Simulation summary

Formula; System; Method; Remark; Result
second transition state in the aqueous cleavage of the Si-N bond of Si(NH2)(OH)2-N(SiH3)2 (a cluster model of silicon nitride) by HO2⁻ (keeping its O-O bond); "3 further explicit waters, etchant at 1 mol/L, associative path; at this point: H transfer"; B3LYP-D4/C-PCM; -; "Si–N_LG distance (LG: leaving group) 1.765 angstrom; magnitude of the imaginary wavenumber 883 cm⁻¹"
Si(111):F with a single F on every topmost Si atom; "C atom (bonded to H and 2 C; one of 3 alike) of intact adsorbed pyridine, adsorbed at a surface density of 0.87 × 10¹⁴ per cm²"; r²SCAN on r²SCAN+rVV10 geometries; "an idealized termination; less sure, as electrons probably drifted into a level that the hole pulls down"; "final-state partial charge on C from Bader analysis, including the charge of the core hole -1.23 e; ΔN_Bader of the adsorbate (core-hole state minus ground state, overestimates charge transfer) 0.22"
slab model of the tetragonal Hf0.5Zr0.5O2 (101) surface (P42/nmc, free-standing, 6 cation layers); indexed on a 3.6 × 3.6 × 5.2 Å cell, Hf and Zr in alternate planes, with 2 H2O taken up on each face, doped with 2 N for O and 1 O vacancy per 45 Å² cell, dopants in the second cation layer at the face with the higher vacuum level before doping; r²SCAN+rVV10; "this method missed its lab check; includes a lasting rearrangement of the host"; dopant segregation energy ΔE_seg from the middle of the film (negative when favoured) -0.100 eV per N
amorphous In-Ga-Zn oxide (In:Ga:Zn = 2:1:3); "O atom (bonded to 2 In, 1 Ga and 1 Zn; 3.85 Å from the defect) at an O vacancy (charge +2; the missing O was bonded to 2 Ga and 1 Zn; nearest metals Ga at 1.4 Å, Zn at 2.2 Å, Ga at 2.5 Å, Zn at 2.7 Å and Zn at 2.8 Å)"; r2SCAN meta-GGA; "such values missed their lab check; a learned potential made the glass; includes a lasting rearrangement of the glass"; "C_Q (e²qQ/h) of ¹⁷O -2.68 MHz; EFG asymmetry parameter η 0.81"